* monoclinic zirconium(IV) oxide, manganese on the zirconium site, charge -2, spin 5/2, about C1 symmetry, nucleus: O with 2 Zr at 1.97 to 2.08 Å and 1 Mn at 2.09 Å, 2.09 Å from the atom with the most spin: HSE06 isotropic part of the ¹⁷O hyperfine tensor -7.78 MHz, anisotropic part b of the ¹⁷O hyperfine interaction (A∥ = a_iso + 2b) -1.18 MHz, eQV_zz/h at the ¹⁷O nucleus 0.35 MHz, asymmetry parameter η 0.51, Voronoi spin population of the atom 0.050 electrons, atomic s spin population ρs (PAW sphere) 0.004 electrons
* quartz-type germanium(IV) oxide, yttrium on the germanium site, charge 0, spin 1/2, about C1 symmetry, nucleus: O with 1 Ge at 1.81 Å and 1 Y at 2.48 Å, with the most spin: r2SCAN on HSE06 geometries (remark: a lower, rearranged state exists; in a test radical the isotropic part was over 25% off the all-electron value) isotropic part of the ¹⁷O hyperfine tensor -95.0 MHz, anisotropic part b of the ¹⁷O hyperfine interaction (A∥ = a_iso + 2b) -126 MHz
* sapphire (aluminum(III) oxide), vanadium on the aluminum site, charge -1, spin 3/2, about C3 symmetry, nucleus: O with 3 Al at 1.81 to 1.96 Å and 1 V at 2.08 Å, 2.08 Å from the atom with the most spin, mean of 3 alike: PBEsol on HSE06 geometries isotropic part of the ¹⁷O hyperfine tensor 0.97 MHz, anisotropic part b of the ¹⁷O hyperfine interaction (A∥ = a_iso + 2b) 0.75 MHz, eQV_zz/h at the ¹⁷O nucleus 2.28 MHz, Voronoi spin population of the atom 0.040 electrons
* beta-Ga2O3 (C2/m), Sn on Ga's site next to interstitial O, charge 0, spin 1/2, on the Ga site with 6 O at a mean 2.00 Å, about C1 symmetry, nucleus: O with 3 Ga at 1.84 to 1.93 Å, 2.15 Å from the atom with the most spin: r2SCAN on HSE06 geometries (remark: this charge is never the stable one; in a test radical the isotropic part was over 25% off the all-electron value) isotropic part of the ¹⁷O hyperfine tensor -62.1 MHz, anisotropic part b of the ¹⁷O hyperfine interaction (A∥ = a_iso + 2b) -31.9 MHz
* monoclinic hafnium(IV) oxide, complex of silicon on the hafnium site and scandium on the hafnium site, charge -2, spin 1/2, about C1 symmetry, nucleus: O with 1 Si at 1.66 Å, 1 Hf at 2.07 Å and 1 Sc at 2.19 Å, 1.66 Å from the atom with the most spin: HSE06 isotropic part of the ¹⁷O hyperfine tensor -50.4 MHz, anisotropic part b of the ¹⁷O hyperfine interaction (A∥ = a_iso + 2b) -9.36 MHz, eQV_zz/h at the ¹⁷O nucleus -3.15 MHz, asymmetry parameter η 0.30, Voronoi spin population of the atom 0.055 electrons, atomic s spin population ρs (PAW sphere) 0.006 electrons
* zincite (zinc monoxide), complex of an oxygen vacancy and lithium on the zinc site, charge 0, spin 1/2, about Cs symmetry, nucleus: O with 4 Zn at 1.94 to 1.99 Å, 1.94 Å from the atom with the most spin, mean of 2 alike, the lower in isotropic coupling's size of 2 such: HSE06 (remark: this charge is never the stable one) isotropic part of the ¹⁷O hyperfine tensor -16.6 MHz, anisotropic part b of the ¹⁷O hyperfine interaction (A∥ = a_iso + 2b) -3.36 MHz, eQV_zz/h at the ¹⁷O nucleus -0.89 MHz, asymmetry parameter η 0.20, Voronoi spin population of the atom 0.022 electrons, atomic s spin population ρs (PAW sphere) 0.002 electrons
* zircon-type hafnium(IV) silicate, complex of an oxygen vacancy and yttrium on the hafnium site, charge 0, spin 1/2, about Cs symmetry, nucleus: O with 1 Si at 1.62 Å, 1 Hf at 2.11 Å and 1 Y at 2.33 Å, 3.5 Å from the atom with the most spin, mean of 2 alike: HSE06 (remark: this charge is never the stable one) isotropic part of the ¹⁷O hyperfine tensor -4.20 MHz, anisotropic part b of the ¹⁷O hyperfine interaction (A∥ = a_iso + 2b) -1.85 MHz, eQV_zz/h at the ¹⁷O nucleus -3.28 MHz, asymmetry parameter η 0.13, Voronoi spin population of the atom 0.019 electrons, atomic s spin population ρs (PAW sphere) 0.001 electrons
* ordered Hf0.5Zr0.5O2 (Pc, no. 7), complex of titanium on the hafnium site and gallium on the hafnium site, polar orthorhombic phase, Hf and Zr in alternate (001) planes, charge 0, spin 1/2, about C1 symmetry, nucleus: O with 1 Hf at 2.10 Å, 1 O at 2.17 Å, 1 Ti at 2.17 Å and 1 Zr at 2.22 Å, 2.17 Å from the atom with the most spin: PBEsol on HSE06 geometries (remark: a lower, rearranged state exists) isotropic part of the ¹⁷O hyperfine tensor -50.0 MHz, anisotropic part b of the ¹⁷O hyperfine interaction (A∥ = a_iso + 2b) -67.2 MHz, eQV_zz/h at the ¹⁷O nucleus -5.76 MHz, Voronoi spin population of the atom 0.433 electrons
* rutile titanium(IV) oxide (P42/mnm, no. 136), osmium on the titanium site, charge -1, spin 1/2, about C2h symmetry, nucleus: O with 2 Ti at 1.94 to 1.95 Å and 1 Os at 2.00 Å, 2.0 Å from the atom with the most spin, mean of 2 alike: DD-PBE0 on HSE06 geometries isotropic part of the ¹⁷O hyperfine tensor 2.09 MHz, anisotropic part b of the ¹⁷O hyperfine interaction (A∥ = a_iso + 2b) -5.43 MHz, eQV_zz/h at the ¹⁷O nucleus -3.11 MHz, Voronoi spin population of the atom 0.045 electrons
* rutile tin(IV) oxide, cadmium on the tin site, charge -1, spin 1/2, about C2h symmetry, nucleus: O with 2 Sn at 2.04 Å and 1 Cd at 2.15 Å, with the most spin, mean of 2 alike: HSE06 isotropic part of the ¹⁷O hyperfine tensor -45.5 MHz, anisotropic part b of the ¹⁷O hyperfine interaction (A∥ = a_iso + 2b) -42.6 MHz, eQV_zz/h at the ¹⁷O nucleus 8.43 MHz, asymmetry parameter η 0.37, Voronoi spin population of the atom 0.263 electrons, atomic s spin population ρs (PAW sphere) 0.007 electrons
* magnesium monoxide (Fm-3m, no. 225), complex of a hydrogen interstitial and nitrogen on the oxygen site, charge -1, spin 1/2, about Cs symmetry, nucleus: O with 1 H at 1.92 Å and 6 Mg at 2.04 to 2.25 Å, 1.92 Å from the atom with the most spin: DD-PBE0 on HSE06 geometries (remark: this charge is never the stable one) isotropic part of the ¹⁷O hyperfine tensor -91.2 MHz, anisotropic part b of the ¹⁷O hyperfine interaction (A∥ = a_iso + 2b) -19.1 MHz, eQV_zz/h at the ¹⁷O nucleus -0.34 MHz, Voronoi spin population of the atom 0.112 electrons
* α-quartz silicon(IV) oxide (P3221, no. 154), complex of sulfur on the oxygen site and magnesium on the silicon site, charge +1, spin 1/2, about C1 symmetry, nucleus: O with 1 Si at 1.59 Å and 1 Mg at 1.86 Å, 2.53 Å from the atom with the most spin: HSE06 (remark: this charge is never the stable one) isotropic part of the ¹⁷O hyperfine tensor -47.0 MHz, anisotropic part b of the ¹⁷O hyperfine interaction (A∥ = a_iso + 2b) -19.8 MHz, eQV_zz/h at the ¹⁷O nucleus 2.55 MHz, asymmetry parameter η 0.62, Voronoi spin population of the atom 0.120 electrons, atomic s spin population ρs (PAW sphere) 0.006 electrons
* bixbyite In2O3 (Ia-3), interstitial N, charge +2, spin 1/2, about C1 symmetry, nucleus: O with 1 N at 1.34 Å and 2 In at 2.21 to 2.27 Å, 1.34 Å from the atom with the most spin: r2SCAN on HSE06 geometries (remark: in a test radical the isotropic part was over 25% off the all-electron value) isotropic part of the ¹⁷O hyperfine tensor -23.5 MHz, anisotropic part b of the ¹⁷O hyperfine interaction (A∥ = a_iso + 2b) -26.3 MHz
* hexagonal lanthanum sesquioxide (P-3m1, no. 164), complex of a lanthanum vacancy and hafnium on the lanthanum site, charge -3, spin 1/2, about C1 symmetry, nucleus: O with 4 La at 2.32 to 2.45 Å, 4.65 Å from the atom with the most spin: PBEsol on HSE06 geometries (remark: not fully relaxed; probably depends on the cell's size) isotropic part of the ¹⁷O hyperfine tensor -0.08 MHz, anisotropic part b of the ¹⁷O hyperfine interaction (A∥ = a_iso + 2b) -3.10 MHz, eQV_zz/h at the ¹⁷O nucleus 0.87 MHz, Voronoi spin population of the atom 0.065 electrons
* zircon-type ZrSiO4, yttrium on the zirconium site, charge +1, spin 1, about C1 symmetry, nucleus: O with 1 Si at 1.66 Å and 2 Zr at 2.22 to 2.28 Å, 2.45 Å from the atom with the most spin: HSE06 isotropic part of the ¹⁷O hyperfine tensor -19.6 MHz, anisotropic part b of the ¹⁷O hyperfine interaction (A∥ = a_iso + 2b) -24.0 MHz, eQV_zz/h at the ¹⁷O nucleus 3.83 MHz, asymmetry parameter η 0.82, Voronoi spin population of the atom 0.290 electrons, atomic s spin population ρs (PAW sphere) 0.007 electrons
* Si2N2O (Cmc21), Al on Si's site next to Al on Si's site, charge 0, spin 1, about C1 symmetry, nucleus: O with 2 Si at 1.61 to 1.64 Å, 4.54 Å from the atom with the most spin: DD-PBE0 on HSE06 geometries isotropic part of the ¹⁷O hyperfine tensor -5.57 MHz, anisotropic part b of the ¹⁷O hyperfine interaction (A∥ = a_iso + 2b) -2.15 MHz, eQV_zz/h at the ¹⁷O nucleus -5.25 MHz, Voronoi spin population of the atom 0.021 electrons